{"formula": "Ru(CH2C(CH)CH2)(CO)3(a) → Ru(CO)3(a) + CH2C(CH)CH2(a) on ruthenium (10-11)", "xc": "rev-vdW-DF2", "remark": "this method missed its lab check; only an estimate, as no saddle converged", "transition-state energy relative to the adsorbed reactant [eV]": 0.44}
{"formula": "CH3OH(ads) → CH3(ads) + OH(ads) on F-covered Mo(110), initial F coverage 10.7 atoms nm⁻²", "case": "supercell area of 1.12 nm²", "xc": "optB88-vdW//rev-vdW-DF2", "remark": "the same calculation in rev-vdW-DF2 missed its lab check on clean surfaces' barriers; the layer rearranges into a lower form than its reference; the layer has a lower arrangement that the search missed; counts from the reactant's rearranged layer; the top may be too high, as its layer is in a higher form than the reactant's", "transition-state energy relative to the adsorbed reactant [eV]": 1.20}
{"formula": "reaction cyclo[CH(SiCl2)CHCHCHCH]* → cyclo[CH(SiCl)CHCHCHCH]* + Cl* on Ni/Si-terminated NiSi(010) (axes b < a < c)", "xc": "optB88-vdW//rev-vdW-DF2", "remark": "the same calculation in rev-vdW-DF2 missed its lab check; the saddle has no imaginary mode on a rigid slab", "transition-state energy relative to the adsorbed reactant [eV]": 0.37}
{"formula": "H-elimination step cyclo[C(CH)CHCHCHCH]* → cyclo[C(C)CHCHCHCH]* + H* on an Ir(111) slab", "xc": "r2SCAN+rVV10//rev-vdW-DF2", "remark": "the same calculation in rev-vdW-DF2 missed its lab check", "transition-state energy relative to the adsorbed reactant [eV]": 0.61}